Relaxed structures from a DFT study of atomic Mo adsorbed on Si-terminated Mo3Si(110) precovered with 5.9 F per nm²

They can include metastable forms and reference structures, such as a clean host or a free molecule. Learned potentials proposed many of the starting structures, and made any amorphous part.

A slab (F8Mo49Si24), relaxed in rev-vdW-DF2 with the first 32 atoms held:
81
Lattice="11.9807 0 0 -3.9936 11.2955 0 0 0 22.5" pbc="T T F"
Si 5.99 0 6
Si 9.984 1.412 6
Si 1.997 2.824 6
Si 5.99 4.236 6
Si -1.997 5.648 6
Si 1.997 7.06 6
Si 5.99 8.472 6
Si -1.997 9.884 6
Mo 0.499 0.706 6.865
Mo 3.494 0.706 6.865
Mo -0.499 3.53 6.865
Mo 8.486 3.53 6.865
Mo 4.493 6.354 6.865
Mo 7.488 6.354 6.865
Mo 0.499 9.178 6.865
Mo 3.494 9.178 6.865
Mo 7.987 0.706 7.729
Mo 5.99 2.118 7.729
Mo 3.994 3.53 7.729
Mo 1.997 4.942 7.729
Mo 0 6.354 7.729
Mo -1.997 7.766 7.729
Mo 7.987 9.178 7.729
Mo 5.99 10.589 7.729
Mo 1.498 2.118 8.594
Mo 10.483 2.118 8.594
Mo 6.489 4.942 8.594
Mo 9.485 4.942 8.594
Mo 2.496 7.766 8.594
Mo 5.491 7.766 8.594
Mo -1.498 10.589 8.594
Mo 1.498 10.589 8.594
Si 0.012 0.01 9.436
Si 3.996 1.401 9.45
Si 7.993 2.838 9.436
Si -0.004 4.23 9.44
Si 3.998 5.653 9.445
Si 7.976 7.058 9.45
Si 0.003 8.478 9.445
Si 3.971 9.851 9.463
Mo 9.462 0.674 10.265
Mo 6.56 0.758 10.319
Mo 5.446 3.459 10.316
Mo 2.543 3.588 10.32
Mo 1.449 6.284 10.321
Mo -1.459 6.418 10.32
Mo -2.547 9.111 10.316
Mo 6.515 9.261 10.319
Mo 1.994 0.712 11.141
Mo 0.008 2.122 11.149
Mo 9.985 3.539 11.149
Mo 7.994 4.941 11.141
Mo 5.994 6.333 11.153
Mo 3.982 7.724 11.197
Mo 1.961 9.153 11.197
Mo -0.021 10.586 11.153
Mo 7.515 2.153 12.038
Mo 0.457 4.882 12.044
Mo 3.524 4.957 12.032
Mo -0.495 7.798 12.032
Mo 7.512 10.627 12.038
Mo 4.46 2.076 12.055
Mo 8.458 7.721 12.055
Mo 4.449 10.527 12.094
Si 5.949 0.086 12.794
Si 9.996 1.429 12.786
Si 2.006 2.848 12.836
Si 5.969 4.192 12.828
Si -1.977 5.664 12.836
Si 1.92 6.952 12.829
Si 6.086 8.462 12.794
Si -2.031 9.848 12.828
Mo 3.477 9.153 13.585
F 10.114 1.595 14.4
F 1.799 2.541 14.419
F 6.184 4.518 14.407
F 9.783 5.367 14.419
F 5.294 8.163 14.354
F -1.795 10.16 14.407
F 1.94 10.536 14.355
F 2.165 7.297 14.478

A slab (F8Mo49Si24), relaxed in rev-vdW-DF2 with the first 32 atoms held:
81
Lattice="11.9807 0 0 -3.9936 11.2955 0 0 0 22.5" pbc="T T F"
Si 5.99 0 6
Si 9.984 1.412 6
Si 1.997 2.824 6
Si 5.99 4.236 6
Si -1.997 5.648 6
Si 1.997 7.06 6
Si 5.99 8.472 6
Si -1.997 9.884 6
Mo 0.499 0.706 6.865
Mo 3.494 0.706 6.865
Mo -0.499 3.53 6.865
Mo 8.486 3.53 6.865
Mo 4.493 6.354 6.865
Mo 7.488 6.354 6.865
Mo 0.499 9.178 6.865
Mo 3.494 9.178 6.865
Mo 7.987 0.706 7.729
Mo 5.99 2.118 7.729
Mo 3.994 3.53 7.729
Mo 1.997 4.942 7.729
Mo 0 6.354 7.729
Mo -1.997 7.766 7.729
Mo 7.987 9.178 7.729
Mo 5.99 10.589 7.729
Mo 1.498 2.118 8.594
Mo 10.483 2.118 8.594
Mo 6.489 4.942 8.594
Mo 9.485 4.942 8.594
Mo 2.496 7.766 8.594
Mo 5.491 7.766 8.594
Mo -1.498 10.589 8.594
Mo 1.498 10.589 8.594
Si -0.002 0.012 9.446
Si 3.98 1.393 9.44
Si 8 2.843 9.44
Si 0.002 4.223 9.446
Si 4.013 5.649 9.438
Si 7.984 7.057 9.436
Si 0.003 8.475 9.436
Si 3.974 9.883 9.438
Mo 9.41 0.657 10.315
Mo 6.512 0.797 10.305
Mo 5.468 3.438 10.305
Mo 2.571 3.579 10.315
Mo 1.456 6.282 10.314
Mo -1.45 6.415 10.317
Mo -2.544 9.116 10.317
Mo 6.531 9.25 10.314
Mo 3.994 7.766 11.134
Mo 1.987 0.704 11.157
Mo 0 2.118 11.155
Mo 9.994 3.532 11.157
Mo 8.007 4.948 11.155
Mo 5.995 6.388 11.151
Mo 1.993 9.143 11.151
Mo -0.019 10.584 11.155
Mo 0.483 4.89 12.033
Mo 3.518 4.999 12.019
Mo 8.459 7.729 12.025
Mo -0.472 7.802 12.025
Mo 4.469 10.532 12.019
Mo 7.504 10.641 12.033
Mo 4.489 2.034 12.201
Mo 7.492 2.202 12.201
Si 5.967 4.33 12.691
Si 2.02 11.201 12.692
Si 9.971 1.388 12.842
Si 2.01 2.848 12.842
Si -1.961 5.68 12.829
Si 1.956 7.012 12.829
Si 6.032 8.519 12.829
Si -2.032 9.851 12.829
Mo 5.991 2.118 14.144
F 10.202 1.649 14.433
F 1.778 2.587 14.433
F 9.769 5.378 14.408
F 2.201 7.348 14.402
F 5.786 8.183 14.402
F -1.783 10.153 14.408
F 6.015 0.056 14.512
F 5.966 4.18 14.512
